Calculated properties

With r²SCAN, we obtain for a vacant O site near the interface of (001)-oriented monoclinic HfO2 on amorphous SiO2 (1.7 Å into the monoclinic HfO2 layer from interface 2, 3-fold coordinated by Hf) (remark: one site in one model; shallow levels aren't counted) a stable charge state (EF at VBM of monoclinic HfO2) of 2 e and a stable charge state for a Fermi level at the conduction band bottom of monoclinic HfO2 of 0.00 e.